Computed values

At the DFT-r2SCAN level, the B-Ga pair (B_C–Ga_Si) in 4H-carborundum in P63mc, no. 186 (charge-state-specific ground-state geometry) (remark: the pair may not be bound; not checked against measurements) shows a relaxation volume (charge -2, Fermi level at the valence band top) of 9.6 Å³, a relaxation volume (charge -2, Fermi level at the conduction band bottom) of 8.9 Å³, a slope of the formation energy with tensile biaxial strain in the (001) plane (charge -2, Fermi level at the valence band top) of -181 meV/%, a slope of the formation energy with tensile strain under uniaxial stress along [100] (charge -2, Fermi level at the valence band top, minimum over orientations) of -77 meV/% and a slope of the formation energy with tensile strain under uniaxial stress along [100] (charge -2, Fermi level at the valence band top, maximum over orientations) of -70 meV/%.